PBE+D3 predicts that V$_\text{In}^{×}$ (site 2 of 3) in indium gallium oxide In$_{3}$GaO$_{6}$ (space group R3) (40-atom host supercell) has a calculated widest gap in the density of states around E$_{F}$ of 0.741 eV and a calculated energy of the lowest unoccupied state relative to the highest occupied state of 0.069 eV. MACE-MPA-0 (machine-learned potential) predicts that a (10-10) slab of ZrSiC$_{2}$ (space group P6$_{3}$mc) (5.7 Å thin film) has a γ$_{surf}$ of 0.9 J/m^2. PBE0@PBE predicts that HfZrO4 (space group P21/m) has a calculated energy gap of 7.0 eV. GLLB-SC predicts that a (100) slab of zirconium oxide ZrO$_{2}$ (space group P4$_{2}$/nmc) (5.4 Å thin film) has a calculated smallest direct gap of 5.401 eV. In the lab, ZrO2 (tetragonal, P42/nmc) shows a smallest direct gap of 5.87 eV (film, nanostructure, 5 nm layers in Al2O3 nanolaminate, Al2O3 absorption subtracted, optical transmission and reflection). PBEsol gives CdInGaSe4 (space group P222) a V/N of 27 Å³ per atom. PBE predicts that P substituting for O in BiRuO3 (space group R3c) (8.33% P) has a N(E) within ~0.4 eV of E$_{F}$ of 0.594 states/eV per atom. PBE gives zincblende BeS a V/N of 14 Å³ per atom. PBE predicts that the lithium gallium selenide LiGaSe$_{2}$ (space group R3m) has a calculated energy gap of 0.0 eV. In experiments on LiGaSe2 (Pna21), the band gap is 3.34 eV (single crystal, 298 K).